compound & space group & system & functional & Bader charge of N [e] & Bader volume of N [Å³] \\
\hline
TaSi2 & P6222 & N migration by the interstitial mechanism, at the highest saddle for diffusion in three dimensions, N next to 3 Si and 1 Ta & r²SCAN & -2.18 & 11.2 \\